| crystal | symmetry | case | method | remark | result |
|---|---|---|---|---|---|
| InGaZnO4 | P2/m | Al on Zn's site next to Li on Zn's site, Ga and Zn ordered in rows, charge +1, spin 1/2, about C1 symmetry, nucleus: In with 6 O at 2.15 to 2.26 Å, 3.12 Å from the atom with the most spin | DD-PBE0 on HSE06 geometries | - | e²Qq/h of ¹¹⁵In 206 MHz; net unpaired spin inside the atomic Voronoi polyhedron -0.003 electrons |
| bixbyite indium oxide | - | C–F complex (C_O–F_O), charge 0, spin 1/2, about C1 symmetry, nucleus: In with 4 O at 2.11 to 2.23 Å and 1 C at 2.17 Å, 2.17 Å from the atom with the most spin | PBEsol on HSE06 geometries | this charge is never the stable one; the sign means little, as η is near 1 | e²Qq/h of ¹¹⁵In -326 MHz |